In2Ti2N (space group R-3m, No. 166) | DFT (r2SCAN) | lattice constant a 3.128 Å | c 29.10 Å
BiOsBaO6 (space group P312, No. 149), point defect F(i)^{0}, vs. pure elements, 27 atoms/cell | SevenNet-l3i5 (machine-learned potential) | formation enthalpy -2.17 eV
Cd5MgS6 (space group P3m1, No. 156), point defect v(Cd)^{0} (site 5 of 5), vs. pure elements, 48 atoms/cell | SevenNet-l3i5 (machine-learned potential) | formation enthalpy 3.15 eV
rock-salt NbC (space group Fm-3m), Cd substituting for Nb, 1 in 16 | DFT-PBEsol | DOS within ~0.4 eV of EF 0.370 states/eV per atom
V2FePt3 (space group Cmmm), (010) surface, 22.6 Å film | r2SCAN+rVV10 (remark: not the ground state; doubtful) | net magnetic moment μ 0.64 μB per atom
TlSbSe2 (space group P1, No. 1), point defect As(Se) (site 2 of 4), substitution level 1/24 | DFT (r2SCAN) | net μ_spin per cell 1 μ_B | highest spin magnetic moment among all atomic sites 0.382 μ_B
Sn3Pt12Ti (space group P4/mmm, No. 123) | DFT (r2SCAN) | DOS within ~0.4 eV of EF 0.337 states/eV per atom
SrSiO3 (space group P-1), Se substituting for O (site 7 of 9), 1 in 18 | hybrid DFT (HSE06) | calculated widest DOS gap near the Fermi level EF 5.488 eV | calculated electronic gap between occupied and empty levels 5.488 eV